Simulation summary

In₂Y₂Se₃S₃ (space group P1) was studied in BEEF-vdW, where its YInSe₃–YInS₃ mixing energy (R3c endmembers as reference) equals -0.136 meV per atom.